Simulation summary

transition-state theory on r2SCAN+rVV10 run on a-HfO2 (6.7 OH/nm²), reaction O-H* + Hf(NEtMe)4 → O-Hf(NEtMe)3* + HNEtMe (Hf(NEtMe)4 = tetrakis(ethylmethylamido)hafnium) at a full inhibitor layer of trimethoxy(propyl)silane (bound by Si(nPr)(OMe)3 + H* → SiC5H13O2* + CH4O; 2.5 per nm²), less one molecule per cell,, surface cell area 1.19 nm², p = 10 Pa (remark: not checked against measurements; one patch of a glass that a learned potential made; with estimated vibrations) finished: log10(k_rev/s⁻¹) at 250 °C = 2.8, log10 of the fraction of impinging molecules that react at 250 °C = -13.7
transition-state theory on r2SCAN+rVV10 run on clean (110) surface of tungsten, reaction Hf(NMe2)4 → C8H23HfN4* + H* (by C-H scission; Hf(NMe2)4 = tetrakis(dimethylamido)hafnium) at a full inhibitor layer of methanesulfonic acid (bound by MeSO3H → CH3SO3* + ½ H2; 6.1 per nm²), surface cell area 1.48 nm², p = 10 Pa (remark: not checked against measurements; a product has no bond to the surface, and might desorb; an inhibitor lifts off the surface, over an unknown barrier; an unconfirmed saddle; includes a rearrangement of the surface; the inhibitors move aside, over an unknown barrier; with estimated vibrations) finished: log10(k_rev/s⁻¹) at 250 °C = 3.2
transition-state theory on ωB97M-V//r2SCAN+rVV10 run on amorphous Al2O3 with 7.2 OH per nm², reaction O-H* + HfCl4 → O-HfCl3* + HCl, 1.11 nm² cell, gas at 10 Pa (remark: r2SCAN+rVV10 missed its lab check on sticking probabilities; one patch of a glass that a learned potential made; other bonds change too; the saddle may be that of another motion; the slab has a lower form) finished: log10(k_rev/s⁻¹) at 250 °C = 12.7, log10 of the fraction of impinging molecules that react at 250 °C = 0.0
transition-state theory on optB88-vdW//r2SCAN+rVV10 run on bare TiN(100) surface, reaction Mo(NtBu)2(NMe2)2 → Mo(NtBu)2(NMe2)* + NMe2* (Mo(NtBu)2(NMe2)2 = bis(tert-butylimido)bis(dimethylamido)molybdenum) at a full inhibitor layer of acetylacetone (enol) (bound by Hacac → C5H7O2* + ½ H2; 3.4 per nm²), less one molecule per cell,, surface cell area 1.78 nm², p = 10 Pa (remark: not checked against measurements; a product has no bond to the surface, and might desorb; an unconfirmed saddle; with estimated vibrations) finished: log10(k_rev/s⁻¹) at 250 °C = -4.6
transition-state theory on optB88-vdW//r2SCAN+rVV10 run on clean (0001) surface of ruthenium, reaction Ti(NMe2)4 → C8H23N4Ti* + H* (by C-H scission; Ti(NMe2)4 = tetrakis(dimethylamido)titanium) at a full inhibitor layer of acetic acid (bound by AcOH → C2H3O2* + ½ H2; 7.6 per nm²), less one molecule per cell,, surface cell area 1.57 nm², p = 10 Pa (remark: not checked against measurements; a product has no bond to the surface, and might desorb; with estimated vibrations) finished: log10(k_rev/s⁻¹) at 250 °C = 7.5